Calculations on the titanium–lanthanum complex (TiHf–LaZr) in ordered Hf0.5Zr0.5O2 (Pc, no. 7) (polar orthorhombic phase, Hf and Zr in alternate (001) planes, charge -2, spin 1/2, about C1 symmetry, nucleus: Hf with 7 O at 2.05 to 2.27 Å, 3.56 Å from the atom with the most spin) with r²SCAN on HSE06 geometries (remark: hardly checked against measurements for such a metal; the isotropic part lacks core polarization) yield an isotropic ¹⁷⁷Hf hyperfine coupling a of 6.19 MHz and an axial ¹⁷⁷Hf hyperfine coupling b (A∥ = a + 2b) of 0.34 MHz.

With r²SCAN+rVV10, we obtain for the reaction O-Mn(C5H5)* + NH3 → O-Mn(NH2)* + CpH (co-reactant's ligand exchange; following O-H* + MnCp2 → O-Mn(C5H5)* + CpH; the grafted Mn is bonded to one O and one OH of the surface) on silanol-terminated SiO2(101) in the α-cristobalite structure, αOH = 4.9 OH/nm² (single silanols only) (in-plane supercell area 1.63 nm²) (remark: the reference surface isn't in its lowest form) a length of the new Mn-N bond in the product of 1.97 Å.

Calculations on an O atom (bonded to 4 Zn; 2.85 Å from the defect) at an O vacancy with one H 2.5 Å away (charge -1; as H on metal; the missing O was bonded to 1 In and 3 Zn; the metals nearest to the vacant site are In at 1.6 Å, Zn at 1.8 Å, Zn at 1.8 Å, Zn at 2.1 Å and In at 3.4 Å) in a-InZnO (In:Zn = 1:2) with r²SCAN (remark: not checked against measurements; a learned potential made the glass; it may ionize in a larger cell; metals trap two of the electrons, and in HSE06 such forms are almost never as stable as charge +1; without the cell's charged background, about 0.2 eV higher per unit of positive charge; with the core hole its sign may differ) yield an initial-state O 1s binding-energy shift (relative to its element's mean in the defect-free film) of -0.07 eV and an initial-state O 1s binding-energy shift (relative to the same atom without the defect) of -0.27 eV.

With r²SCAN+rVV10, we obtain for the reaction Si-O + HF → Si-F + H-O of one molecule with one Si-O bond in a-Y2Si2O7 (one site chosen for a low-lying TS, bond length 1.58 Å, attacked Si neighbors: 4 O, leaving O neighbors: 1 Si + 2 Y, angles to the bond: 99°, 158°) (remark: a learned potential made the glass; other bonds change too; the molecule splits at another bond first; the attacked bond doesn't fully break) a zero-point correction to the reaction energy (from the free gas and the empty glass) of 0.11 eV.

Calculations on the reaction Al(CH3)3* → Al(CH3)2* + CH3* on Al-terminated γ-TiAl(110) precovered with 17.5 F per nm² (1.37 nm² cell) with harmonic transition-state theory on RPBE//rev-vdW-DF2 (remark: the surface itself rearranges; the layer rearranges into a lower form than its reference; the layer has a lower arrangement that the search missed; the barrier may be too high, as the path starts above the reactants' lowest state; the search may have missed a lower arrangement of the layer; may include a further rebuilding of the surface) yield a log10 of the backward rate constant in s⁻¹ (300 °C, per site at unit coverages) of -7.2.

With HSE, we obtain for the tin–manganese complex (SnGa–MnGa) in wurtzite gallium mononitride (P6_3mc, no. 186) (global-minimum configuration found for each charge state) (remark: not checked against measurements) a lowest principal value of the elastic dipole (positive if it expands the crystal) (charge +1, Fermi level at the valence band top) of 4.3 eV, a middle principal value of the elastic dipole (positive if it expands the crystal) (charge +1, Fermi level at the valence band top) of 11.3 eV and a highest principal value of the elastic dipole (positive if it expands the crystal) (charge +1, Fermi level at the valence band top) of 14.3 eV.

With r²SCAN, we obtain for a Zn atom (neighbours O at 1.91, 1.91 and 2.09 Å; H at 1.64 Å; nearest metal Zn at 3.05 Å; 1.64 Å from the defect) at interstitial H (charge -1; as H on metal; nearest metals Zn at 1.6 Å, In at 1.9 Å, In at 2.8 Å, Ga at 3.1 Å and In at 3.4 Å) in amorphous In-Ga-Zn oxide (In:Ga:Zn = 3:2:1) (remark: such values missed their lab check; a learned potential made the glass; usually not the lowest form at this charge; includes a lasting rearrangement of the glass) a quadrupole coupling C_Q of ⁶⁷Zn of 22.5 MHz and a field-gradient asymmetry η of 0.65.

With rev-vdW-DF2, we obtain for Ni_4 supported on non-terminated Si(100) with a p(2×2) buckled-dimer structure (most stable configuration found, no reaction with the surface) (remark: the same calculation in r2SCAN+rVV10 missed its lab check; may include a change of the surface itself; an atom lies within the surface; the lowest form lies wholly beneath the top layer; rests on an intact structure that is metastable against reacting with the surface; the flat form may be barely stable, or a saddle; the flat form isn't level) a binding energy per atom against isolated adatoms (positive if bound) of -0.45 eV.

With r²SCAN, we obtain for silver in an interstitial position (Ag_i) in zincblende gallium monoarsenide (charge +1, atom: As with 4 Ga at 2.46 to 2.54 Å and 1 Ag at 2.88 Å, 2.9 Å from the defect) a Bader charge of As (ground state) of -0.67 e and a change in the Bader charge of As (from the perfect crystal) of 0.00 e.

Calculations on the gas-phase protolysis W(CH3O)2Br3 + CH3OH → W(CH3O)3Br2 + HBr with ωB97X-D3(BJ) yield a reaction entropy at 298 K and 1 bar of -16.9 J/(mol K) and a zero-point contribution to the reaction enthalpy of -10.7 kJ/mol.

Calculations on an In atom (bonded to 6 O at 2.11 to 2.19 Å) in non-crystalline In–Ga–Zn oxide with [In]:[Ga]:[Zn] = 5:1:6 (quenched, defect-free, sample ID 7) with r²SCAN (remark: such values missed their lab check, which had only other elements; a learned potential made the glass) yield a quadrupole coupling C_Q of ¹¹⁵In of 78 MHz and a field-gradient asymmetry η of 0.63.

With HISS, we obtain for a bromine substitutional on oxygen (BrO) in bixbyite diindium trioxide (Ia-3, no. 206) (overall spin moment 0 μB when the defect charge is +3, 1 μB when it is +2) (remark: a lower electronic state was found; from an extrapolated curve; such barriers missed their lab check, and real ones can be far lower) a classical capture barrier from the configuration-coordinate curves (electron capture at charge +3) of 0.05 eV.